Computed values

Task: estimate the HSE06 result for Fe1 Lu1 O6 Sr2 (Fm-3m, #225).
Answer: V/N 13 A^3/atom

Q: What does WC give for Co1 Fe1 In1 Ti1 (F-43m, #216) (cell parameters taken from TiFeCoAl)?
A: The theoretical energy gap is 0.0 eV.

Q: What does HSE06+BSE give for carbon disulfide (Cmce, #64) (pressure: 1 GPa)?
A: The median energy of optical excitations is 7.010 eV.

Q: What does SCAN give for Al1 Ru1 Ti1 (Amm2, #38)?
A: The V/N is 15 A^3/atom.

Task: estimate the PBEsol result for Fe1 Zn5 (Cmmm, #65) (cell parameters taken from FeNi5).
Answer: mean nearest-neighbor separation 2.441 Å and mean distance between the zinc site and the 12 closest atoms 2.460 Å

Q: What does PBEsol give for Ba1 O8 S2 Zn1 (P-3, #147)?
A: The electron band mass is 0.54 mₑ.

Task: estimate the SCAN+rVV10 result for Ag1 Bi1 Cu1 (I4/mmm, #139) (uniaxial [100] strain of +2.4%).
Answer: V/N 20 A^3/atom

Q: What does HSE06 give for Ir3 Mn1 O8 (R-3m, #166) (uniaxially strained by +2% along [11-20], zero transverse strain) (remark: doubtful: the run may have ended in a false, metastable or unconverged electronic or spin state)?
A: The theoretical energy gap is 0.0 eV.